Calculations on N on O's site near the interface of amorphous Al2O3 on amorphous InGa3Zn2O8 (0.2 Å into the amorphous InGa3Zn2O8 from interface 1) with HSE06 (remark: one site in one model; the glass itself may hold the carrier; includes a wider rearrangement of the stack; this method missed its lab check) yield a +2/0 trap level above the valence band edge of amorphous InGa$_3$Zn$_2$O$_8$ of 2.30 eV. Calculations on near-interface C_O plus H in an a-HfO$_2$/a-InGa$_3$Zn$_2$O$_8$ stack (within non-crystalline InGa$_3$Zn$_2$O$_8$, 1.9 Å from interface no. 1) with HSE06 (remark: one site in one model; the glass itself may hold the carrier; the passivant doesn't stay bonded at the defect; includes a wider rearrangement of the stack; an unsure charge correction; its depth differs with its charge; this method missed its lab check) yield a +7/+5 trap level above the valence band edge of amorphous InGa$_3$Zn$_2$O$_8$ of 2.86 eV.